Computed values

Q: What does r2SCAN+U give for Li4FeWTe2O12 (space group P1)?
A: The volume is 10.1 Å³ per atom.